Calculated properties

Formula, Space group, Functional, Computed minimum direct band gap [eV], lab value
BaAl2O4, I-4, HSE06, 5.86, BaAl2O4 (P63): band gap = 5.8 eV (approximate)
CdI2-type Zn(OH)₂, -, HSE06, 4.90, -
Na₂ICl₃, C2/m, HSE06, 2.59, -
Li3SbS4, Pmn21, HSE06, 3.42, -
CsCd₃ScS₅, R3m, HSE06, 2.68, -
RbMgI₂Br, P4/mbm, HSE06, 2.71, -
CsV₂F₇, C2, r2SCAN+U, 1.46, -
RbSbOF₄, P1̄, r²SCAN, 4.20, -